First-principles data

TiN(111), with a full layer of O in the places of the next N, and H on one O in three, reaction Ru(cymene)(chd) → C16H21Ru* + H* (by C-H scission; Ru(cymene)(chd) = (1,3-cyclohexadiene)(p-cymene)ruthenium), 0.93 nm² cell; optB88-vdW//r2SCAN+rVV10 (remark: r2SCAN+rVV10 missed its lab check on barriers; crowded by its periodic images); activation barrier (from the adsorbed state): 2.96 eV; transition-state energy (relative to the separated reactants): 1.43 eV
clean Ru(0001), reaction Ru(tmm)(CO)3 → Ru(tmm)(CO)2* + CO* (Ru(tmm)(CO)3 = tricarbonyl(trimethylenemethane)ruthenium) at a full inhibitor layer of benzenethiol (bound by PhSH → C6H5S* + ½ H2; 1.9 per nm²), less one molecule per cell,, supercell area 1.57 nm², p$_{gas}$ = 10 Pa; transition-state theory on rev-vdW-DF2//r2SCAN+rVV10 (remark: not checked against measurements; an unconfirmed saddle; the inhibitors move aside, over an unknown barrier; with estimated vibrations); Arrhenius activation energy of the reaction from the adsorbed state (250 °C): 0.07 eV; log10 of the rate constant of the reaction from the adsorbed state in s⁻¹ (250 °C): 12.4; log10 of the reverse rate constant in s⁻¹ (250 °C): 10.3; log10 of the forward rate per site in s⁻¹, ignoring the reverse reaction (250 °C): 4.2